DFT results

Zn$_{2}$Cd$_{3}$MgS$_{6}$(10-10) [P31m], 17.9 Å film by vdW-DF-cx -> E$_{vac}$ − E$_{CBM}$ 4.06 eV